Computed values

compound & symmetry & theory & remark & result \\
\hline
AsBa$_{4}$N$_{2}$PZn$_{2}$ & Pm & r2SCAN & - & average volume per atom 25.6 A^3/atom \\
Ni$_{5}$Si & Cmmm & r2SCAN & doubtful & minimum optical phonon frequency ω$_{min}$ at the Γ point (imaginary modes negative) 184.5 cm-1 \\